Relaxed structures from a DFT study of these cases:
- an N dangling bond (backed by two Si) with added H near the interface of Si3N4 on the polar faces of GaN
- an N dangling bond (backed by two Si) near the interface of Si3N4 on the polar faces of GaN

They can include metastable forms and reference structures, such as a clean host or a free molecule. Learned potentials proposed many of the starting structures, and made any amorphous part.

A periodic cell (Ga75H20N146Si50, charge -1), relaxed in r2SCAN:
291
Lattice="11.4786 0 0 -0.4415 11.4701 0 -0.2932 -0.2245 23.9293" pbc="T T T"
H 7.236 10.307 0.019
N 10.156 1.231 0.443
N 0.028 6.629 0.547
N 9.18 4.404 0.685
N 1.68 0.431 0.845
N 6.989 1.967 0.804
N 3.834 2.714 0.827
N 0.756 3.567 0.836
N 6.132 4.984 0.764
N 2.162 8.856 0.828
N 10.533 9.635 0.781
N 4.299 11.089 0.776
N 3.053 5.777 0.868
N 8.3 7.356 0.926
N 5.26 8.079 0.889
N 7.412 10.405 1.008
Ga 8.735 2.498 1.243
Ga 10.13 7.838 1.344
Ga 9.226 10.974 1.31
Ga 6.521 0.273 1.439
Ga 3.371 0.904 1.44
Ga 0.397 1.68 1.353
Ga 5.684 3.174 1.397
Ga 10.946 4.875 1.416
Ga 4.752 6.26 1.405
Ga 1.779 7.029 1.361
Ga 0.836 10.181 1.381
Ga 2.58 4.081 1.454
Ga 7.843 5.56 1.456
Ga 3.913 9.34 1.485
Ga 6.994 8.615 1.552
N 0.35 1.74 3.334
N 8.792 2.504 3.268
N 10.962 4.831 3.339
N 1.688 7.088 3.349
N 10.101 7.845 3.309
N 9.215 10.936 3.293
N 6.527 0.195 3.397
N 3.47 0.947 3.397
N 5.648 3.26 3.364
N 2.566 4 3.402
N 7.871 5.549 3.379
N 4.811 6.316 3.38
N 3.905 9.362 3.407
N 0.809 10.12 3.358
N 6.997 8.611 3.459
Ga 1.678 0.449 3.979
Ga 10.086 1.235 3.988
Ga 7.007 1.995 3.952
Ga 3.896 2.732 4.022
Ga 0.799 3.508 3.993
Ga 9.206 4.265 3.98
Ga 6.097 5.028 4.016
Ga 3.021 5.804 3.976
Ga -0.057 6.601 4.013
Ga 8.346 7.334 4.014
Ga 2.117 8.86 4.017
Ga 10.525 9.645 3.971
Ga 7.45 10.427 4.002
Ga 4.338 11.157 4.05
Ga 5.224 8.082 4.054
N 7.001 1.985 5.926
N 0.805 3.508 5.949
N 9.21 4.272 5.932
N 3.017 5.801 5.943
N 10.521 9.644 5.931
N 1.682 0.454 5.955
N 10.086 1.22 5.952
N 3.897 2.74 5.974
N 6.11 5.029 5.958
N -0.071 6.58 5.96
N 8.337 7.342 5.956
N 5.221 8.092 5.988
N 2.126 8.872 5.965
N 7.448 10.412 5.955
N 4.338 11.156 5.994
Ga 6.554 0.207 6.598
Ga 3.441 0.962 6.62
Ga 0.374 1.729 6.619
Ga 8.756 2.489 6.585
Ga 5.668 3.24 6.592
Ga 2.573 4.02 6.6
Ga 10.975 4.785 6.59
Ga 7.878 5.549 6.564
Ga 4.779 6.296 6.599
Ga 1.709 7.082 6.592
Ga 10.098 7.875 6.6
Ga 6.998 8.623 6.578
Ga 3.889 9.369 6.611
Ga 0.803 10.147 6.615
Ga 9.209 10.908 6.609
N 8.752 2.493 8.536
N 5.662 3.232 8.541
N 10.989 4.785 8.54
N 7.873 5.56 8.5
N 4.784 6.283 8.545
N 1.714 7.083 8.533
N 10.103 7.899 8.548
N 6.99 8.625 8.52
N 3.887 9.353 8.549
N 6.542 0.192 8.558
N 3.44 0.962 8.572
N 0.381 1.725 8.588
N 2.574 4.013 8.557
N 0.809 10.14 8.582
N 9.207 10.904 8.568
Ga 9.201 4.296 9.13
Ga -0.058 6.596 9.138
Ga 8.328 7.35 9.122
Ga 5.228 8.077 9.144
Ga 10.081 1.223 9.196
Ga 6.987 1.976 9.195
Ga 3.894 2.744 9.225
Ga 0.83 3.508 9.244
Ga 6.122 5.01 9.165
Ga 3.01 5.794 9.204
Ga 2.129 8.855 9.223
Ga 7.435 10.396 9.197
Ga 4.313 11.138 9.183
Ga 1.698 0.435 9.275
Ga 10.54 9.676 9.287
N 8.339 7.37 11.034
N 10.058 1.235 11.131
N 9.197 4.335 11.051
N 6.136 4.974 11.115
N 3.002 5.795 11.146
N -0.062 6.629 11.055
N 5.239 8.038 11.077
N 4.271 11.09 11.114
N 1.699 0.415 11.238
N 6.99 1.96 11.159
N 3.895 2.747 11.174
N 0.827 3.519 11.239
N 2.142 8.828 11.177
N 7.417 10.394 11.163
N 10.546 9.735 11.313
Ga 6.461 0.16 11.739
Ga 8.772 2.558 11.702
Ga 10.961 4.861 11.656
Ga 7.867 5.615 11.72
Ga 4.793 6.242 11.719
Ga 10.087 7.89 11.732
Ga 6.992 8.582 11.704
Ga 0.348 1.699 11.848
Ga 5.661 3.205 11.801
Ga 1.673 7.046 11.819
Ga 3.929 9.28 11.756
Ga 3.463 0.951 11.877
Ga 2.607 4.042 11.937
Ga 9.12 10.995 11.88
Ga 0.924 10.1 12.011
H 3.59 1.067 13.435
H 0.22 1.496 13.385
N 8.97 2.938 13.549
N 6.093 0.027 13.569
N 10.8 5.197 13.583
N 8.086 5.763 13.632
N 5.013 6.09 13.611
N 9.994 7.812 13.626
N 6.981 8.266 13.587
N 1.401 7.126 13.736
N 4.06 8.678 13.74
N 2.96 4.268 13.801
N 9.049 -0.033 13.917
N 5.59 3.126 13.894
H -0.008 4.531 14.008
N 1.561 9.81 13.955
H 6.56 3.392 14.107
Si 9.16 4.562 14.082
Si 8.399 7.409 14.149
H 4.265 9.614 14.129
Si 5.494 7.6 14.2
Si -0.217 6.833 14.267
Si 4.561 4.636 14.388
H 0.457 2.644 14.458
Si 2.384 8.335 14.482
H 9.342 10.937 14.472
Si 6.973 11.164 14.609
Si 5.664 1.352 14.674
Si 8.865 1.698 14.713
N 0.556 3.399 15.141
N 7.314 1.346 15.283
Si 2.183 3.895 15.272
Si 0.907 10.596 15.258
N 1.535 0.798 15.524
N 9.217 4.318 15.745
N 10.679 10.637 15.676
N 4.654 0.437 15.899
N 10.123 1.827 15.908
N 3.365 2.746 15.866
N 5.694 7.637 15.907
N 8.466 7.85 15.852
N 6.591 10.158 15.911
N -0.393 6.786 16.014
N 4.706 4.826 16.111
Si 10.626 3.452 16.173
N 2.807 8.045 16.163
Si -0.085 0.795 16.29
Si 3.038 1.185 16.306
H 9.038 5.096 16.365
N 1.944 5.269 16.368
Si 7.035 8.581 16.442
Si 9.798 7.575 16.898
Si 4.375 7.922 16.902
N 1.289 10.012 16.897
Si 5.287 10.877 16.924
Si 4.553 3.318 17.04
Si 0.503 5.748 17.149
Si 3.433 5.385 17.198
Si -0.363 10.181 17.296
N 4.258 9.572 17.529
N 11.077 4.205 17.614
Si 2.522 9.168 17.607
N 5.566 2.306 17.774
H 6.802 6.029 17.846
N 2.562 1.352 17.947
N 10.3 8.904 17.94
N -0.147 0.296 18.009
N 9.389 6.425 18.087
N 4.045 6.698 18.098
N 6.882 0.083 18.161
N 3.428 4.03 18.212
N 7.095 8.743 18.154
H 1.962 0.635 18.324
H 8.758 2.123 18.6
N 0.602 6.74 18.59
Si 7.92 5.977 18.8
Si 2.651 2.739 18.945
Si 7.38 10.339 18.879
Si 5.944 1.302 19.051
N 9.638 2.191 19.112
Si 10.063 3.872 19.054
N 8.357 4.415 19.342
N 2.106 8.844 19.339
Si 10.358 0.672 19.42
Si 10.56 6.504 19.367
N 8.984 10.654 19.513
Si 10.115 9.287 19.647
Si 6.494 8.112 19.72
Si 4.268 6.266 19.817
N 4.978 -0.055 19.937
Si 1.603 7.263 19.945
N 1.24 3.016 19.955
N 10.916 4.976 20.08
N 3.709 2.348 20.216
N 5.422 4.899 20.167
N 2.557 5.858 20.289
N 7.496 6.853 20.254
N 9.897 7.762 20.318
N 4.888 7.917 20.268
N 6.64 9.741 20.316
N 6.387 2.459 20.369
Si 7.108 4.013 20.429
N 2.141 0.308 20.521
Si 1.111 4.643 20.609
N -0.026 9.876 20.607
Si 1.723 10.06 20.588
Si 4.889 3.36 20.743
Si 3.78 0.756 20.779
Si 4.779 9.757 20.784
N 10.984 0.927 21.138
Si 1.13 1.593 21.051
H -0.387 10.694 21.114
Si 8.69 7.367 21.469
H 0.16 8.232 21.53
N 0.698 7.367 21.572
N 3.138 9.859 21.683
Si 7.256 10.087 21.913
N 8.362 0.279 22.142
N 7.365 4.293 22.173
N 0.765 4.825 22.324
N 8.206 8.741 22.328
H 7.549 0.834 22.434
N 4.534 3.634 22.421
N 9.543 6.025 22.37
N 5.532 10.145 22.403
N 4.076 0.93 22.471
Si 9.8 1.253 22.489
N 1.667 2.297 22.541
N 10.115 3.028 22.522
H 5.508 6.123 22.569
Si -0.168 6.235 22.646
Si 8.966 4.393 22.832
Si 5.792 4.72 22.936
Si 4.048 10.821 22.947
Si 3.432 2.405 23.024
Si 0.376 3.346 23.04
H 1.929 8.631 23.734
H 10.166 9.392 23.689
H 7.955 7.288 23.844
H 5.005 7.914 23.798

A periodic cell (Ga75H20N146Si50, charge +1), relaxed in r2SCAN:
291
Lattice="11.4786 0 0 -0.4415 11.4701 0 -0.2932 -0.2245 23.9293" pbc="T T T"
H 7.233 10.291 0.03
N 10.157 1.219 0.451
N 0.024 6.622 0.544
N 9.172 4.385 0.667
N 6.136 4.959 0.737
N 1.684 0.425 0.834
N 6.992 1.948 0.785
N 3.846 2.708 0.823
N 0.759 3.556 0.841
N 3.055 5.766 0.85
N 2.163 8.848 0.83
N 10.536 9.629 0.786
N 4.298 11.081 0.785
N 8.301 7.346 0.928
N 5.263 8.068 0.888
N 7.413 10.393 1.017
Ga 8.731 2.487 1.258
Ga 9.228 10.96 1.326
Ga 0.401 1.668 1.367
Ga 5.695 3.158 1.406
Ga 10.939 4.863 1.414
Ga 4.753 6.248 1.399
Ga 1.783 7.019 1.363
Ga 10.129 7.835 1.354
Ga 0.84 10.176 1.388
Ga 6.525 0.263 1.458
Ga 3.368 0.898 1.454
Ga 2.586 4.077 1.46
Ga 7.843 5.549 1.45
Ga 3.913 9.325 1.494
Ga 6.994 8.602 1.564
N 0.351 1.735 3.339
N 8.79 2.498 3.27
N 10.96 4.826 3.333
N 1.69 7.082 3.346
N 10.101 7.843 3.312
N 9.214 10.932 3.301
N 6.528 0.192 3.405
N 3.47 0.944 3.402
N 5.652 3.254 3.363
N 2.569 3.995 3.401
N 7.87 5.543 3.372
N 4.813 6.31 3.373
N 3.906 9.358 3.411
N 0.811 10.119 3.361
N 6.997 8.607 3.466
Ga 1.679 0.446 3.989
Ga 10.086 1.231 3.994
Ga 7.007 1.991 3.965
Ga 3.899 2.729 4.027
Ga 0.8 3.506 3.992
Ga 9.205 4.263 3.981
Ga 6.098 5.024 4.016
Ga 3.023 5.801 3.977
Ga -0.056 6.596 4.011
Ga 8.346 7.329 4.015
Ga 2.118 8.856 4.019
Ga 10.526 9.643 3.977
Ga 7.45 10.422 4.011
Ga 5.224 8.076 4.057
Ga 4.338 11.152 4.057
N 7 1.985 5.936
N 0.805 3.51 5.948
N 9.209 4.273 5.933
N 3.018 5.803 5.943
N 10.52 9.648 5.936
N 1.684 0.457 5.961
N 10.085 1.222 5.958
N 3.899 2.74 5.979
N 6.109 5.03 5.96
N -0.071 6.581 5.958
N 8.336 7.344 5.957
N 5.22 8.095 5.994
N 2.127 8.874 5.968
N 7.445 10.414 5.963
N 4.337 11.158 6.001
Ga 6.551 0.208 6.603
Ga 3.443 0.963 6.624
Ga 0.374 1.732 6.615
Ga 8.756 2.492 6.586
Ga 5.668 3.243 6.595
Ga 2.573 4.022 6.596
Ga 10.976 4.788 6.584
Ga 7.878 5.553 6.559
Ga 4.779 6.299 6.595
Ga 1.708 7.084 6.586
Ga 10.097 7.876 6.594
Ga 6.998 8.626 6.578
Ga 3.889 9.372 6.615
Ga 0.803 10.149 6.613
Ga 9.206 10.91 6.611
N 8.749 2.5 8.543
N 10.988 4.793 8.539
N 7.873 5.571 8.499
N 4.784 6.293 8.545
N 1.714 7.091 8.529
N 10.102 7.906 8.545
N 6.99 8.636 8.527
N 6.535 0.2 8.57
N 3.442 0.967 8.583
N 0.382 1.733 8.588
N 5.663 3.238 8.553
N 2.575 4.02 8.559
N 3.887 9.366 8.561
N 0.808 10.149 8.584
N 9.199 10.911 8.578
Ga 9.2 4.307 9.117
Ga -0.058 6.605 9.127
Ga 8.329 7.36 9.115
Ga 5.229 8.087 9.137
Ga 10.082 1.232 9.185
Ga 6.987 1.978 9.195
Ga 3.891 2.749 9.218
Ga 0.829 3.517 9.232
Ga 6.123 5.023 9.15
Ga 3.009 5.804 9.189
Ga 2.125 8.862 9.212
Ga 7.425 10.408 9.201
Ga 4.312 11.148 9.197
Ga 1.696 0.444 9.269
Ga 10.537 9.681 9.27
N 9.194 4.352 11.043
N -0.061 6.645 11.049
N 8.34 7.389 11.035
N 10.059 1.25 11.126
N 6.138 4.996 11.11
N 3.005 5.812 11.139
N 5.243 8.055 11.079
N 4.269 11.105 11.15
N 1.696 0.43 11.241
N 6.989 1.963 11.182
N 3.894 2.756 11.184
N 0.828 3.534 11.237
N 2.136 8.839 11.175
N 7.397 10.42 11.189
N 10.543 9.746 11.308
Ga 10.96 4.877 11.634
Ga 8.78 2.576 11.682
Ga 5.665 3.23 11.746
Ga 7.872 5.633 11.706
Ga 4.793 6.263 11.698
Ga 10.09 7.903 11.723
Ga 6.996 8.597 11.699
Ga 3.919 9.284 11.736
Ga 6.441 0.178 11.779
Ga 0.346 1.715 11.84
Ga 1.672 7.056 11.806
Ga 9.121 11.006 11.842
Ga 3.449 0.967 11.894
Ga 2.606 4.063 11.906
Ga 0.915 10.115 11.984
H 0.207 1.521 13.381
H 3.557 1.082 13.462
N 8.996 2.964 13.531
N 10.798 5.224 13.566
N 8.082 5.78 13.629
N 5.029 6.126 13.602
N 10.003 7.833 13.627
N 6.995 8.304 13.597
N 6.054 0.107 13.674
N 1.412 7.127 13.737
N 4.063 8.693 13.744
N 2.975 4.317 13.783
N 9.039 -0.001 13.918
N 5.642 3.196 13.914
H -0.014 4.551 13.978
N 1.563 9.815 13.967
H 6.6 3.541 14.078
Si 9.171 4.59 14.068
Si 8.409 7.425 14.141
H 4.262 9.636 14.11
Si 5.508 7.633 14.187
Si -0.211 6.847 14.256
H 0.45 2.669 14.427
Si 4.569 4.686 14.353
Si 2.386 8.339 14.476
H 9.322 10.936 14.45
Si 5.824 1.517 14.673
Si 8.929 1.727 14.681
Si 6.99 11.211 14.653
N 0.548 3.43 15.107
Si 2.155 3.951 15.219
N 7.399 1.411 15.335
Si 0.857 10.564 15.255
N 1.446 0.781 15.499
N 9.229 4.335 15.734
N 10.636 10.597 15.703
N 3.281 2.724 15.787
N 10.133 1.847 15.912
N 5.705 7.648 15.902
N 8.486 7.842 15.857
N 6.636 10.167 15.934
N -0.367 6.789 16.012
N 4.714 4.783 16.096
Si 10.639 3.473 16.161
N 2.806 8.044 16.172
Si -0.156 0.756 16.308
N 4.918 0.817 16.341
Si 2.829 1.246 16.345
H 9.05 5.112 16.356
N 1.972 5.252 16.406
Si 7.064 8.56 16.446
Si 4.435 3.278 16.919
Si 9.822 7.569 16.897
Si 4.379 7.919 16.886
N 1.286 10.028 16.901
Si 5.421 10.802 17.027
Si 3.467 5.382 17.216
Si 0.512 5.752 17.156
Si -0.367 10.162 17.321
N 5.219 1.84 17.446
N 4.263 9.593 17.478
N -0.383 4.2 17.61
Si 2.514 9.167 17.602
H 6.822 6.049 17.813
N -0.17 0.277 18.022
N 2.401 1.406 17.955
N 10.307 8.886 17.965
N 9.409 6.42 18.081
N 4.079 6.694 18.096
N 6.937 0.084 18.219
N 3.523 3.968 18.198
N 7.088 8.755 18.161
H 1.745 0.724 18.312
H 8.773 2.105 18.615
N 0.607 6.735 18.596
Si 7.935 5.981 18.773
Si 7.423 10.316 18.939
Si 2.625 2.746 18.974
Si 10.069 3.865 19.043
Si 5.864 1.16 19.074
N 9.649 2.182 19.128
N 8.356 4.406 19.287
N 2.122 8.838 19.332
Si 10.566 6.495 19.376
Si 10.361 0.664 19.457
N 9.004 10.636 19.554
Si 6.503 8.097 19.731
Si 10.128 9.263 19.674
Si 4.273 6.275 19.83
N 4.95 -0.11 19.929
Si 1.607 7.253 19.946
N 1.252 3.026 19.985
N 3.744 2.283 20.148
N 6.325 2.5 20.094
N 5.418 4.907 20.138
N 10.912 4.963 20.077
N 7.498 6.827 20.239
N 2.568 5.843 20.264
N 9.893 7.741 20.331
N 4.89 7.912 20.274
N 6.645 9.719 20.34
Si 7.105 4.019 20.367
N 2.13 0.295 20.517
Si 1.096 4.645 20.633
N -0.015 9.853 20.621
Si 1.723 10.044 20.592
Si 4.859 3.37 20.686
Si 3.762 0.716 20.796
Si 4.772 9.701 20.825
Si 1.127 1.577 21.076
H -0.377 10.669 21.136
N 10.99 0.905 21.154
Si 8.688 7.335 21.48
H 0.172 8.213 21.53
N 0.704 7.342 21.563
N 3.137 9.854 21.684
Si 7.259 10.062 21.941
N 7.368 4.205 22.113
N 8.359 0.258 22.166
N 0.764 4.816 22.334
N 8.196 8.706 22.331
N 4.545 3.599 22.366
N 9.533 5.991 22.36
N 5.524 10.124 22.411
N 4.092 0.916 22.462
Si 9.804 1.232 22.524
N 1.684 2.289 22.543
N 10.132 3.004 22.517
H 5.553 6.081 22.529
H 7.58 0.767 22.608
Si -0.174 6.221 22.663
Si 8.967 4.351 22.816
Si 5.808 4.677 22.916
Si 3.442 2.388 23.032
Si 4.049 10.809 22.972
Si 0.383 3.333 23.054
H 1.928 8.623 23.738
H 10.173 9.39 23.694
H 7.953 7.286 23.848
H 5.012 7.905 23.799

A periodic cell (Ga75H20N146Si50, net moment 1 μB), relaxed in r2SCAN:
291
Lattice="11.4786 0 0 -0.4415 11.4701 0 -0.2932 -0.2245 23.9293" pbc="T T T"
H 7.227 10.311 0.03
N 10.16 1.215 0.453
N 0.024 6.62 0.546
N 9.176 4.381 0.669
N 6.141 4.96 0.737
N 1.687 0.424 0.841
N 6.996 1.947 0.789
N 3.848 2.706 0.827
N 0.76 3.554 0.845
N 2.166 8.847 0.828
N 10.54 9.628 0.783
N 4.304 11.075 0.797
N 3.058 5.767 0.851
N 8.305 7.348 0.924
N 5.266 8.067 0.886
N 7.417 10.396 1.017
Ga 8.737 2.487 1.255
Ga 10.132 7.835 1.349
Ga 9.232 10.961 1.322
Ga 0.404 1.668 1.365
Ga 5.697 3.16 1.399
Ga 10.943 4.864 1.411
Ga 7.848 5.551 1.444
Ga 4.758 6.247 1.391
Ga 1.784 7.019 1.357
Ga 0.843 10.175 1.386
Ga 6.527 0.264 1.459
Ga 3.374 0.895 1.452
Ga 2.588 4.075 1.454
Ga 3.916 9.321 1.497
Ga 6.997 8.604 1.556
N 0.356 1.74 3.337
N 8.796 2.504 3.267
N 10.966 4.833 3.33
N 1.693 7.089 3.341
N 10.107 7.849 3.308
N 9.219 10.937 3.297
N 6.533 0.198 3.406
N 3.475 0.949 3.401
N 5.657 3.26 3.359
N 2.573 4.002 3.397
N 7.877 5.55 3.367
N 4.818 6.317 3.367
N 3.91 9.362 3.412
N 0.815 10.123 3.36
N 7.002 8.614 3.459
Ga 1.684 0.451 3.986
Ga 10.091 1.237 3.991
Ga 7.013 1.999 3.96
Ga 3.904 2.736 4.021
Ga 0.804 3.512 3.988
Ga 9.211 4.27 3.975
Ga 6.104 5.032 4.009
Ga 3.027 5.808 3.969
Ga -0.051 6.603 4.008
Ga 8.351 7.338 4.009
Ga 2.122 8.861 4.018
Ga 10.531 9.649 3.975
Ga 7.456 10.428 4.007
Ga 5.23 8.083 4.053
Ga 4.343 11.158 4.053
N 7.009 1.999 5.928
N 0.811 3.521 5.942
N 9.218 4.286 5.924
N 3.023 5.816 5.934
N 8.343 7.36 5.949
N 10.526 9.66 5.932
N 1.69 0.467 5.957
N 10.092 1.231 5.952
N 3.905 2.753 5.97
N 6.117 5.047 5.95
N -0.065 6.594 5.954
N 5.228 8.112 5.987
N 2.132 8.886 5.965
N 7.453 10.427 5.957
N 4.344 11.171 5.994
Ga 7.889 5.569 6.55
Ga 6.558 0.221 6.599
Ga 3.45 0.976 6.619
Ga 0.38 1.744 6.613
Ga 8.766 2.505 6.579
Ga 5.675 3.258 6.585
Ga 2.579 4.035 6.588
Ga 10.984 4.8 6.582
Ga 4.783 6.316 6.585
Ga 1.715 7.097 6.584
Ga 10.104 7.89 6.594
Ga 7.005 8.641 6.578
Ga 3.895 9.388 6.613
Ga 0.808 10.16 6.613
Ga 9.212 10.922 6.613
N 8.767 2.519 8.529
N 5.673 3.266 8.535
N 2.581 4.037 8.545
N 11 4.81 8.534
N 7.891 5.595 8.483
N 4.786 6.322 8.528
N 1.722 7.109 8.525
N 10.112 7.925 8.543
N 6.999 8.659 8.524
N 6.544 0.221 8.56
N 3.45 0.983 8.571
N 0.389 1.747 8.581
N 3.892 9.39 8.554
N 0.812 10.161 8.579
N 9.206 10.927 8.576
Ga 9.21 4.325 9.113
Ga 6.135 5.06 9.123
Ga -0.05 6.623 9.127
Ga 8.338 7.382 9.115
Ga 5.234 8.114 9.133
Ga 10.09 1.246 9.189
Ga 7.001 2.004 9.177
Ga 3.9 2.768 9.206
Ga 0.84 3.529 9.232
Ga 3.016 5.819 9.184
Ga 2.134 8.881 9.215
Ga 7.431 10.433 9.21
Ga 4.323 11.172 9.201
Ga 1.704 0.457 9.262
Ga 10.543 9.7 9.282
N 9.209 4.375 11.036
N -0.05 6.663 11.045
N 8.352 7.419 11.032
N 10.067 1.262 11.128
N 7.008 2.011 11.138
N 6.154 5.065 11.061
N 3.013 5.825 11.128
N 5.248 8.097 11.069
N 4.285 11.138 11.147
N 1.703 0.439 11.216
N 3.912 2.78 11.155
N 0.84 3.542 11.232
N 2.147 8.859 11.175
N 7.396 10.455 11.194
N 10.545 9.768 11.32
Ga 10.978 4.891 11.633
Ga 8.793 2.595 11.68
Ga 5.687 3.297 11.686
Ga 7.886 5.661 11.696
Ga 4.799 6.307 11.677
Ga 10.102 7.921 11.731
Ga 7.003 8.629 11.702
Ga 3.929 9.324 11.742
Ga 6.451 0.245 11.789
Ga 0.36 1.718 11.838
Ga 1.685 7.071 11.803
Ga 3.453 0.995 11.893
Ga 2.625 4.07 11.909
Ga 9.114 11.03 11.877
Ga 0.926 10.134 11.994
H 3.446 1.102 13.439
H 0.243 1.487 13.376
N 9.048 2.965 13.525
N 10.827 5.227 13.562
N 8.099 5.774 13.627
N 4.984 6.207 13.577
N 10.015 7.825 13.631
N 7.009 8.306 13.588
N 6.085 0.354 13.661
N 5.781 3.448 13.704
N 1.43 7.124 13.729
N 4.075 8.757 13.748
H 6.692 3.913 13.833
N 3.005 4.29 13.782
N 8.996 0.024 13.959
H 0.015 4.549 13.978
N 1.559 9.803 13.971
Si 9.207 4.591 14.063
Si 8.416 7.43 14.145
H 4.238 9.694 14.141
Si 5.51 7.682 14.183
Si 4.591 4.737 14.302
Si -0.191 6.844 14.259
H 0.469 2.644 14.423
Si 2.399 8.336 14.476
H 9.258 10.941 14.494
Si 5.921 1.849 14.614
Si 7.352 -0.129 14.72
Si 8.962 1.748 14.705
N 0.574 3.419 15.084
Si 2.2 3.881 15.228
Si 0.866 10.537 15.277
N 7.433 1.52 15.407
N 1.484 0.732 15.565
N 9.273 4.327 15.724
N 10.642 10.573 15.714
N 3.273 2.635 15.802
N 10.179 1.836 15.923
N 5.718 7.643 15.892
N 8.487 7.868 15.855
N 6.539 10.2 15.927
N 4.737 4.738 16.04
N -0.352 6.777 16.015
Si 10.683 3.46 16.157
N 2.82 8.013 16.16
Si -0.121 0.732 16.321
H 9.08 5.085 16.364
N 2.003 5.2 16.416
Si 7.052 8.6 16.429
Si 2.878 1.161 16.46
N 4.662 0.584 16.719
Si 4.528 3.167 16.832
Si 9.821 7.556 16.895
Si 4.386 7.848 16.891
N 1.288 9.966 16.92
Si 5.321 10.753 17.109
Si 3.52 5.289 17.201
Si 0.547 5.73 17.154
Si -0.364 10.129 17.329
N 5.068 1.707 17.602
N -0.365 4.185 17.614
Si 2.523 9.109 17.622
N 4.274 9.456 17.572
H 6.82 6.023 17.812
N -0.184 0.235 18.036
N 2.28 1.45 18.001
N 10.302 8.86 17.978
N 9.406 6.396 18.071
N 4.103 6.617 18.084
N 3.621 3.9 18.169
N 7.098 8.747 18.154
N 6.919 0.047 18.253
H 1.567 0.822 18.341
H 8.795 2.084 18.583
N 0.616 6.713 18.597
Si 7.935 5.957 18.769
Si 2.651 2.753 18.974
Si 10.079 3.846 19.041
Si 7.419 10.297 18.951
Si 5.851 1.117 19.117
N 9.654 2.162 19.127
N 8.357 4.383 19.289
Si 10.567 6.475 19.362
N 2.113 8.805 19.36
Si 10.357 0.639 19.464
N 9 10.613 19.578
Si 6.495 8.075 19.716
Si 10.127 9.243 19.683
Si 4.277 6.238 19.819
N 4.942 -0.148 19.979
N 1.264 3.029 20
Si 1.608 7.226 19.957
N 6.322 2.471 20.124
N 10.909 4.95 20.081
N 3.714 2.275 20.205
N 5.426 4.884 20.164
N 7.499 6.812 20.231
N 2.569 5.814 20.268
N 9.898 7.714 20.329
N 4.886 7.877 20.272
N 6.639 9.685 20.35
Si 7.104 3.992 20.37
N 2.124 0.266 20.552
Si 1.097 4.632 20.638
N -0.023 9.83 20.645
Si 1.72 10.016 20.615
Si 4.861 3.345 20.7
Si 3.751 0.7 20.817
Si 4.765 9.669 20.84
Si 1.134 1.573 21.076
H -0.379 10.655 21.145
N 10.991 0.897 21.158
Si 8.688 7.314 21.473
H 0.177 8.196 21.533
N 0.705 7.323 21.573
N 3.13 9.813 21.718
Si 7.259 10.032 21.944
N 7.373 4.193 22.119
N 8.362 0.233 22.175
N 0.76 4.806 22.341
N 8.203 8.681 22.337
N 4.553 3.585 22.384
N 9.533 5.977 22.366
N 5.526 10.089 22.43
N 4.089 0.894 22.485
Si 9.806 1.219 22.518
N 10.13 2.992 22.523
H 5.559 6.076 22.533
H 7.581 0.744 22.607
N 1.681 2.275 22.556
Si -0.177 6.21 22.661
Si 8.969 4.34 22.816
Si 5.813 4.671 22.911
Si 3.443 2.376 23.033
Si 4.049 10.786 22.98
Si 0.383 3.322 23.055
H 1.938 8.627 23.736
H 10.178 9.388 23.691
H 7.961 7.295 23.844
H 5.012 7.913 23.796
